According to DFT-r2SCAN, the HfTiN2 (10-11) surface (R-3m, #166) (top layer half a plane of Ti, then N) has a γ_surf of 2.41 J/m².
At the r²SCAN+rVV10 with HSE06 band edges level, a substitutional In impurity at the Sn site (In_Sn) in HfSnS3 (Pnma, #62) shows a N_unpaired (q = +1) of 0.00, a N_unpaired (q = 0) of 1 and a N_unpaired (q = -1) of 0.00.
According to DFT-r2SCAN, the rock-salt YN (210) surface (Fm-3m, #225) (top layer YN, then YN, from the bulk band edges) has an E_vac − E_VBM of 3.36 eV.
At the DFT-r2SCAN level, the Ti3InN (110) surface (Pm-3m, #221) (top layer TiInN, then 2 Ti and, on the other side, top layer 2 Ti, then TiInN) shows a mean E_surf of 2.04 J/m² and an average of the principal surface stresses (mean of both faces, tension positive) of 1.2 N/m.